Relaxed structures from a DFT study of interstitial Li at the perfect screw dislocation in InP (F-43m)

They can include metastable forms and reference structures, such as a clean host or a free molecule. Learned potentials proposed many of the starting structures, and made any amorphous part.

The defect in the dipole's cell (In288LiP288, charge +2), relaxed in r2SCAN:
577
Lattice="22.1075 -20.4519 2.0873 21.4886 20.4519 -2.0897 0 0 16.707" pbc="T T T"
In 31.323 10.65 -1.023
P 14.404 9.719 -0.799
P 28.898 9.853 -0.798
In 14.395 7.164 -0.707
P 26.495 6.439 -0.604
P 21.651 9.808 -0.572
In 16.81 10.59 -0.639
In 24.059 10.682 -0.614
P 16.809 13.147 -0.605
In 26.462 14.115 -0.64
P 19.253 6.377 -0.546
In 21.658 7.252 -0.524
P 24.052 13.241 -0.541
In 19.213 14.023 -0.511
In 19.28 3.826 -0.385
P 19.191 16.578 -0.345
In 21.589 17.465 -0.326
In 42.378 0.422 0.026
P 21.5 20.011 -0.024
In 6.025 0.503 0.103
In 31.345 0.614 0.335
P 26.758 -3.793 0.406
In 14.696 -3.071 0.411
P 5.92 3.042 0.415
In 29.165 -2.918 0.51
In 37.427 3.762 0.453
P 35.018 2.848 0.637
P 12.346 -4.042 0.736
In 8.329 3.854 0.676
P 31.632 -7.2 0.844
In 12.285 -6.559 0.819
P 8.332 6.422 0.78
In 32.559 7.241 0.921
P 10.751 9.785 1.009
P 32.553 9.8 1.03
In 10.748 7.217 1.126
P 9.838 -7.243 1.182
In 34.036 -6.379 1.234
In 13.177 10.584 1.247
P 34.003 -3.782 1.347
In 30.13 3.983 1.324
P 30.119 6.51 1.254
In 27.694 10.708 1.323
P 13.232 2.893 1.375
P 15.619 6.338 1.416
P 27.697 13.271 1.412
P 11.15 -0.608 1.518
In 18.027 7.203 1.527
In 25.282 7.289 1.49
P 18.023 9.761 1.465
P 25.281 9.846 1.462
In 20.43 10.634 1.519
In 15.588 13.998 1.469
P 4.944 -3.778 1.642
In 36.446 -3.034 1.64
In 7.342 -2.871 1.56
P 27.75 3.029 1.626
In 15.628 3.78 1.58
P 22.877 6.411 1.57
P 20.42 13.191 1.576
In 22.826 14.066 1.566
P 20.497 2.969 1.733
In 22.893 3.856 1.728
P 22.793 16.62 1.746
P 36.268 -0.488 1.995
P 25.355 -0.413 2.049
In 13.459 0.385 2.001
In 27.72 0.476 1.964
P 18.2 -0.464 2.109
In 20.588 0.425 2.06
In 38.708 0.391 2.096
In 2.388 0.461 2.08
P 7.238 -0.349 2.17
P 20.811 -17.482 2.407
In 23.211 -16.594 2.413
P 23.103 -3.832 2.385
In 18.279 -3.013 2.384
In 25.502 -2.951 2.443
P 15.882 -3.889 2.525
P 38.656 2.928 2.508
In 4.721 3.881 2.52
P 23.185 -14.039 2.566
In 18.335 -13.254 2.608
In 25.593 -13.171 2.644
In 20.738 -9.821 2.616
P 20.729 -7.262 2.558
In 23.134 -6.388 2.566
P 15.923 -14.129 2.714
P 18.33 -10.695 2.67
P 25.592 -10.609 2.671
P 28.007 -7.174 2.718
In 15.893 -6.444 2.667
P 30.467 -3.749 2.699
In 11.037 -3.013 2.695
In 28 -9.737 2.812
P 9.554 3.131 2.837
In 33.799 3.788 2.842
In 13.489 -9.85 2.887
P 13.489 -7.296 2.922
In 30.428 -6.329 2.898
P 33.788 6.352 2.955
In 9.484 0.595 3.084
In 31.332 10.678 3.156
P 35.291 -7.31 3.298
In 8.628 -6.325 3.315
In 31.271 0.63 3.265
P 11.986 6.351 3.264
P 31.355 3.158 3.401
In 11.989 3.779 3.389
In 28.905 7.307 3.387
P 14.386 9.761 3.381
P 28.909 9.863 3.391
P 8.663 -3.751 3.513
In 32.84 -3.026 3.532
In 14.396 7.198 3.472
In 16.801 10.605 3.537
In 26.46 14.103 3.53
P 19.245 6.359 3.631
P 26.5 6.443 3.571
P 21.649 9.797 3.605
In 24.056 10.672 3.563
P 16.794 13.165 3.571
P 24.052 13.229 3.633
P 37.687 -3.897 3.701
P 16.855 2.921 3.715
In 26.519 3.89 3.702
In 21.65 7.24 3.651
In 19.202 14.034 3.668
In 40.086 -3.017 3.839
In 3.704 -2.945 3.776
P 24.122 3.009 3.825
In 19.261 3.803 3.795
P 19.17 16.59 3.838
In 21.571 17.474 3.858
P 40.006 -0.467 4.118
P 29.022 -0.36 4.051
In 16.893 0.385 4.135
In 24.193 0.464 4.13
P 14.456 -0.483 4.247
P 3.536 -0.411 4.162
P 21.817 -0.438 4.153
In 35.277 0.397 4.234
In 42.397 0.424 4.164
In 5.907 0.462 4.244
P 21.465 20.021 4.168
P 24.429 -17.446 4.482
In 19.578 -16.644 4.517
P 19.499 -3.869 4.479
In 21.894 -2.985 4.456
In 19.52 -6.424 4.644
P 26.742 -3.782 4.576
In 14.63 -3.029 4.586
P 5.945 3.024 4.594
In 37.44 3.788 4.649
P 19.556 -14.087 4.681
P 26.805 -14.015 4.738
In 21.964 -13.208 4.66
P 21.958 -10.649 4.706
In 24.367 -9.778 4.746
P 17.118 -7.297 4.738
P 24.361 -7.216 4.673
In 29.14 -2.889 4.656
P 32.972 -0.619 4.72
In 14.718 -13.273 4.839
In 17.122 -9.853 4.773
In 26.769 -6.345 4.773
In 29.212 -13.166 4.923
P 14.717 -10.721 4.93
P 29.211 -10.609 4.915
P 12.191 -3.772 4.886
P 35.039 2.899 4.852
In 8.327 3.969 4.898
P 31.639 -7.246 5.028
In 12.231 -6.364 4.988
P 8.318 6.502 4.971
In 31.632 -9.808 5.147
In 32.55 7.226 5.091
P 10.755 9.792 5.191
P 32.549 9.788 5.199
In 10.757 7.229 5.302
P 9.833 -7.207 5.365
In 34.087 -6.569 5.399
P 30.129 6.438 5.444
P 34.151 -4.049 5.486
In 13.176 10.592 5.463
In 27.681 10.71 5.498
P 13.213 2.831 5.586
In 30.12 3.881 5.559
P 15.61 6.316 5.586
P 18.02 9.756 5.633
P 25.276 9.835 5.64
P 27.678 13.264 5.594
In 7.366 -2.917 5.711
P 22.873 6.408 5.746
In 18.019 7.195 5.7
In 25.279 7.277 5.667
In 20.429 10.632 5.691
P 20.425 13.192 5.744
In 15.586 13.99 5.664
In 22.832 14.071 5.737
P 4.953 -3.795 5.811
In 36.504 -3.075 5.814
P 27.719 3.046 5.81
In 15.613 3.751 5.765
P 20.501 2.968 5.905
In 22.899 3.855 5.897
P 22.808 16.628 5.911
In 9.46 0.558 6.039
In 27.806 0.51 6.118
P 18.201 -0.476 6.203
P 36.576 -0.534 6.187
P 25.417 -0.395 6.236
In 20.583 0.421 6.193
P 7.12 -0.41 6.296
In 38.909 0.405 6.274
In 2.371 0.459 6.294
In 13.352 0.348 6.433
In 18.263 -3.021 6.538
P 20.808 -17.485 6.578
In 23.208 -16.602 6.583
P 23.114 -3.824 6.572
In 25.512 -2.935 6.624
P 23.186 -14.046 6.74
P 20.734 -7.255 6.742
In 23.14 -6.382 6.746
P 15.869 -3.905 6.655
P 38.691 2.93 6.681
In 4.716 3.879 6.671
In 18.341 -13.242 6.788
In 25.592 -13.174 6.821
P 25.585 -10.616 6.846
In 20.742 -9.814 6.796
In 15.889 -6.459 6.824
P 30.416 -3.799 6.834
P 15.932 -14.109 6.906
P 18.334 -10.684 6.855
P 27.99 -7.203 6.887
In 13.482 -9.858 7.022
In 27.997 -9.765 6.983
P 13.476 -7.301 7.017
P 32.965 -0.622 6.974
P 9.543 2.993 6.965
In 33.753 3.791 7.036
In 30.404 -6.362 7.059
In 11.041 -3.123 7.127
P 33.771 6.355 7.136
In 31.323 10.651 7.332
In 32.843 -3.14 7.449
P 11.971 6.343 7.439
In 8.606 -6.345 7.508
In 11.941 3.778 7.542
In 28.894 7.31 7.537
P 35.281 -7.303 7.554
P 11.149 -0.607 7.609
P 31.348 3.008 7.614
In 14.394 7.163 7.646
P 14.403 9.719 7.553
P 28.897 9.858 7.559
P 8.613 -3.787 7.728
In 16.809 10.59 7.714
In 24.06 10.681 7.738
P 16.809 13.147 7.748
In 26.462 14.114 7.714
P 19.254 6.377 7.806
P 26.495 6.434 7.751
In 21.659 7.251 7.828
P 21.651 9.807 7.781
P 24.053 13.24 7.812
In 19.212 14.023 7.842
P 37.672 -3.907 7.923
In 3.721 -2.933 7.943
P 16.887 2.935 7.895
In 26.509 3.881 7.907
In 40.07 -3.022 8.036
P 24.11 3.006 8.006
In 19.281 3.825 7.966
P 19.19 16.578 8.009
In 21.588 17.465 8.028
In 35.169 0.353 8.149
P 3.623 -0.393 8.338
P 21.777 -0.432 8.324
P 28.917 -0.417 8.278
In 17.1 0.407 8.303
In 24.169 0.46 8.285
P 21.499 20.011 8.333
P 14.77 -0.53 8.396
P 39.995 -0.478 8.378
In 42.378 0.421 8.382
In 6.024 0.503 8.457
In 31.248 0.565 8.479
P 19.47 -3.862 8.65
In 21.867 -2.98 8.621
P 24.42 -17.444 8.661
In 19.598 -16.628 8.697
In 21.972 -13.207 8.835
In 19.504 -6.42 8.819
P 26.747 -3.802 8.753
In 14.697 -3.07 8.764
In 29.157 -2.932 8.839
P 5.92 3.042 8.769
In 37.418 3.754 8.805
P 19.566 -14.077 8.857
P 26.807 -14.014 8.916
P 21.961 -10.65 8.883
In 24.369 -9.783 8.924
P 17.097 -7.287 8.918
P 24.36 -7.224 8.851
In 26.767 -6.36 8.946
In 14.701 -13.253 9.019
In 17.106 -9.847 8.951
P 35.015 2.831 8.989
In 8.329 3.853 9.03
In 29.21 -13.146 9.133
P 14.69 -10.69 9.107
P 29.216 -10.59 9.104
P 12.346 -4.041 9.089
P 8.332 6.421 9.135
P 31.637 -7.222 9.199
In 12.286 -6.559 9.172
In 31.644 -9.792 9.328
In 32.558 7.239 9.276
P 10.752 9.781 9.368
P 32.553 9.798 9.384
P 9.838 -7.242 9.536
In 10.749 7.214 9.482
In 34.035 -6.381 9.585
P 30.119 6.505 9.609
In 13.178 10.583 9.6
P 33.995 -3.784 9.688
P 13.231 2.894 9.729
In 30.133 3.977 9.689
In 27.694 10.709 9.68
P 15.619 6.338 9.769
In 25.281 7.29 9.841
P 18.023 9.761 9.817
P 25.281 9.846 9.815
P 27.697 13.271 9.767
In 15.589 13.999 9.822
In 7.343 -2.871 9.914
P 11.15 -0.608 9.871
In 15.628 3.78 9.932
P 22.876 6.41 9.923
In 18.027 7.203 9.879
In 20.43 10.634 9.871
P 20.421 13.191 9.929
In 22.826 14.066 9.919
P 4.945 -3.778 9.996
In 36.436 -3.034 9.993
P 27.749 3.031 9.991
P 20.495 2.968 10.086
In 22.891 3.856 10.079
P 22.793 16.62 10.099
P 36.254 -0.487 10.338
In 27.711 0.477 10.324
P 25.348 -0.412 10.421
In 13.459 0.386 10.353
In 20.588 0.424 10.409
In 38.697 0.388 10.446
In 2.387 0.46 10.435
P 18.2 -0.465 10.46
P 7.238 -0.349 10.524
P 23.084 -3.838 10.735
In 18.278 -3.014 10.737
P 20.81 -17.483 10.761
In 23.211 -16.596 10.767
In 25.475 -2.954 10.774
P 23.184 -14.041 10.92
P 20.723 -7.266 10.912
In 23.127 -6.394 10.917
P 15.882 -3.89 10.878
P 38.652 2.925 10.861
In 4.721 3.882 10.874
In 18.331 -13.258 10.962
In 25.591 -13.175 10.997
P 18.326 -10.698 11.024
P 25.59 -10.613 11.024
In 20.734 -9.825 10.969
In 15.892 -6.445 11.02
P 30.47 -3.77 11.027
In 11.037 -3.013 11.049
P 15.92 -14.135 11.067
P 28.002 -7.182 11.068
In 13.488 -9.852 11.241
In 27.998 -9.744 11.163
In 30.427 -6.349 11.242
P 9.555 3.131 11.191
In 33.789 3.778 11.185
P 13.489 -7.298 11.275
P 33.784 6.343 11.307
In 9.485 0.595 11.438
In 31.307 0.584 11.429
In 31.332 10.677 11.509
P 35.292 -7.311 11.649
P 11.986 6.351 11.621
In 8.628 -6.325 11.669
P 31.354 3.112 11.745
In 11.99 3.779 11.744
In 28.908 7.301 11.742
P 14.387 9.761 11.735
P 28.909 9.858 11.746
In 14.396 7.197 11.826
P 8.664 -3.751 11.867
In 32.84 -3.038 11.874
P 26.497 6.45 11.925
In 16.802 10.605 11.89
In 24.056 10.673 11.916
P 16.794 13.165 11.924
In 26.46 14.104 11.884
P 19.245 6.359 11.984
In 21.649 7.241 12.004
P 21.648 9.798 11.958
P 24.052 13.23 11.986
In 19.203 14.034 12.021
P 37.684 -3.895 12.053
In 3.705 -2.945 12.129
P 16.854 2.92 12.068
In 19.259 3.802 12.147
In 26.51 3.899 12.054
In 40.085 -3.016 12.192
P 24.116 3.011 12.181
P 19.171 16.591 12.19
In 21.572 17.475 12.211
P 29.046 -0.378 12.443
P 39.997 -0.466 12.471
P 3.537 -0.411 12.516
P 21.804 -0.441 12.509
In 16.892 0.384 12.487
In 42.391 0.423 12.519
In 24.172 0.467 12.486
P 21.465 20.022 12.52
P 14.456 -0.484 12.599
In 35.269 0.399 12.578
In 5.908 0.462 12.598
P 24.429 -17.446 12.836
P 19.495 -3.872 12.833
In 21.889 -2.988 12.811
In 19.574 -16.648 12.87
P 26.675 -3.814 12.92
In 14.631 -3.03 12.94
In 29.051 -2.961 12.919
P 5.945 3.025 12.948
P 19.553 -14.091 13.035
In 21.961 -13.213 13.014
P 24.346 -7.228 13.026
In 19.517 -6.427 12.999
In 37.433 3.785 13
P 26.805 -14.014 13.092
P 21.952 -10.654 13.06
In 17.119 -9.856 13.126
In 24.361 -9.788 13.099
P 17.115 -7.3 13.092
In 26.755 -6.374 13.122
P 32.946 -0.623 13.06
In 14.714 -13.278 13.191
P 12.192 -3.773 13.239
P 35.03 2.898 13.202
In 29.213 -13.166 13.277
P 14.714 -10.725 13.284
P 29.211 -10.608 13.269
In 12.231 -6.366 13.341
In 8.327 3.97 13.252
P 8.318 6.504 13.325
P 31.641 -7.241 13.379
In 32.547 7.22 13.442
In 31.632 -9.806 13.503
P 10.755 9.797 13.547
P 32.547 9.783 13.552
P 9.833 -7.209 13.718
In 10.757 7.232 13.657
In 34.093 -6.575 13.752
P 34.153 -4.053 13.834
P 30.131 6.415 13.795
In 13.178 10.591 13.818
P 13.213 2.83 13.94
In 30.132 3.849 13.902
P 15.611 6.315 13.94
In 27.682 10.709 13.851
P 27.678 13.263 13.947
In 25.276 7.282 14.021
P 18.021 9.756 13.986
P 25.275 9.838 13.994
In 20.429 10.633 14.045
In 15.588 13.99 14.017
In 7.366 -2.917 14.064
In 15.613 3.75 14.119
P 22.871 6.41 14.1
In 18.019 7.195 14.054
P 20.425 13.192 14.098
In 22.833 14.071 14.091
P 4.954 -3.794 14.165
In 36.506 -3.078 14.167
P 27.714 3.057 14.16
P 20.497 2.968 14.259
In 22.893 3.858 14.252
P 22.808 16.628 14.264
In 9.46 0.558 14.392
Li 30.556 -0.885 14.525
P 36.558 -0.532 14.539
In 20.573 0.422 14.549
In 27.747 0.532 14.474
P 18.194 -0.478 14.557
P 7.121 -0.41 14.649
P 25.39 -0.405 14.595
In 38.899 0.405 14.626
In 2.371 0.46 14.647
In 13.352 0.348 14.787
P 20.807 -17.484 14.931
In 23.208 -16.601 14.936
P 23.108 -3.827 14.93
In 18.263 -3.022 14.895
P 15.869 -3.906 15.009
In 25.505 -2.941 14.995
P 38.689 2.931 15.033
In 4.716 3.881 15.025
P 23.187 -14.044 15.094
In 18.339 -13.244 15.141
P 20.731 -7.257 15.097
In 23.137 -6.386 15.103
In 25.594 -13.171 15.175
P 18.332 -10.686 15.209
P 25.588 -10.611 15.2
In 20.74 -9.816 15.151
P 27.995 -7.191 15.24
In 15.888 -6.461 15.178
P 30.411 -3.749 15.168
P 15.93 -14.111 15.259
In 28.002 -9.757 15.337
P 32.973 -0.612 15.341
P 9.544 2.993 15.319
In 13.481 -9.86 15.376
P 13.476 -7.303 15.371
In 30.41 -6.34 15.401
In 33.749 3.797 15.388
In 11.041 -3.123 15.481
P 33.772 6.359 15.489
In 32.876 -3.148 15.811
P 11.972 6.344 15.792
P 35.282 -7.303 15.91
In 8.606 -6.346 15.861
In 11.941 3.778 15.895
In 28.898 7.304 15.884
P 11.149 -0.607 15.962
P 31.356 2.993 15.971
P 8.613 -3.787 16.081
P 16.886 2.935 16.25
P 37.676 -3.906 16.275
In 3.721 -2.932 16.296
In 26.504 3.887 16.262
In 40.073 -3.021 16.389
P 24.107 3.008 16.358
In 35.203 0.377 16.525
P 28.986 -0.387 16.605
In 24.152 0.463 16.645
P 39.994 -0.477 16.728
P 3.624 -0.392 16.69
P 21.767 -0.433 16.678
In 17.098 0.408 16.659
P 14.769 -0.53 16.75
P 24.42 -17.442 17.014
In 19.597 -16.628 17.049
P 19.473 -3.862 17.006
In 21.871 -2.981 16.984
P 19.566 -14.077 17.21
In 21.973 -13.205 17.188
P 21.964 -10.647 17.236
P 24.366 -7.218 17.206
In 19.505 -6.419 17.175
P 26.809 -14.012 17.27
In 17.107 -9.846 17.305
In 24.372 -9.778 17.278
P 17.098 -7.286 17.272
In 26.774 -6.354 17.305
In 14.702 -13.251 17.372
In 29.211 -13.141 17.487
P 14.69 -10.689 17.461
P 29.217 -10.584 17.459
In 31.642 -9.776 17.679
